Simulation summary

At the r²SCAN+rVV10 level, a surface W atom (bonded to 10 W, and to 2 C and Ru of the adsorbate; 0.1 Å below the adsorbate-free surface's top heavy atom) beside intact adsorbed tricarbonyl(2,3-dimethylbutadiene)ruthenium on clean W(110) (adsorbate coverage of 0.88 per nm²) (remark: at best metastable, as a reacted form is lower) shows a W-W bond length (min) of 2.65 Å, a maximum bond distance r_max(W–W) of 3.22 Å, a shortest W–C_ads bond distance of 2.16 Å, a maximum bond length r_max(W–C_ads) of 2.20 Å and a surface–adsorbate W–Ru bond length of 2.73 Å.